{"compound": "Cm2Ni2Cu", "space_group": "Immm, #71", "method": "DFT (r2SCAN)", "Cm 6d PDOS at E_F (states/eV/Cm atom)": 0.63, "Cm 5f PDOS at E_F (states/eV/Cm atom)": 0.076, "Ni 3d contribution to N(E_F) in states per eV per Ni atom": 0.33, "Cu 3d contribution to N(E_F) in states per eV per Cu atom": 0.083}